First-principles data

Within r²SCAN+rVV10, MgAl2TeSe3 (space group P2/m) is found to have a V/N of 25.9 Å³/atom.

Mn4GeSe2 (space group #139) was studied in r²SCAN, where its formation energy equals -0.57 eV atom⁻¹.

Within r²SCAN+U, NaCrTiO4 (space group Pnma) is found to have a shear modulus G of 91 GPa and an E-modulus of 229 GPa.

ordered Sc0.6In0.4N (space group #12) was studied in r²SCAN, where its formation energy equals -1.24 eV atom⁻¹.